Calculated properties

r2SCAN run on Cu₃CaSe₃ (space group R3̄) finished: colour CIELAB (L*) = 48, colour CIELAB (a*) = 0.00, colour CIELAB (b*) = -10, colour CIELAB (C*) = 10
r2SCAN run on GaIr₃Hf₃Ge₂ (space group P6̄2m) finished: colour CIELAB (L*) = 75, colour CIELAB (a*) = 3, colour CIELAB (b*) = 1, colour CIELAB (C*) = 3
r2SCAN run on α-molybdenum disilicide finished: colour CIELAB (L*) = 74, colour CIELAB (a*) = 0.00, colour CIELAB (b*) = -6, colour CIELAB (C*) = 6
r2SCAN run on Ga₂Ag (space group I4/mcm) finished: colour CIELAB (L*) = 92, colour CIELAB (a*) = -1, colour CIELAB (b*) = 0.00, colour CIELAB (C*) = 1
r2SCAN run on CuPd₄LaSb₂ (space group R3̄m) finished: colour CIELAB (L*) = 74, colour CIELAB (a*) = 4, colour CIELAB (b*) = 2, colour CIELAB (C*) = 4
r2SCAN run on LaAuAl2 (space group Cmcm) finished: colour CIELAB (L*) = 82, colour CIELAB (a*) = -3, colour CIELAB (b*) = 1, colour CIELAB (C*) = 3
r2SCAN run on NiPd3Zn12 (space group P4/mmm) finished: colour CIELAB (L*) = 79, colour CIELAB (a*) = 1, colour CIELAB (b*) = 0.00, colour CIELAB (C*) = 1
r2SCAN run on RhBaAsF (space group P4/nmm) finished: colour CIELAB (L*) = 66, colour CIELAB (a*) = -2, colour CIELAB (b*) = 8, colour CIELAB (C*) = 9
r2SCAN run on Ga₂Rh₄Sr₃ (space group C2/m) finished: colour CIELAB (L*) = 76, colour CIELAB (a*) = 1, colour CIELAB (b*) = -2, colour CIELAB (C*) = 2
r2SCAN run on Pd9ZnSb2 (space group P4/mmm) finished: colour CIELAB (L*) = 84, colour CIELAB (a*) = -2, colour CIELAB (b*) = 0.00, colour CIELAB (C*) = 2
r2SCAN run on SnAu₂MgSr (space group I4̄m2) finished: colour CIELAB (L*) = 83, colour CIELAB (a*) = -4, colour CIELAB (b*) = 10, colour CIELAB (C*) = 11
r2SCAN run on ZnNi₂Sc (space group I4/mmm) finished: colour CIELAB (L*) = 75, colour CIELAB (a*) = 4, colour CIELAB (b*) = -1, colour CIELAB (C*) = 4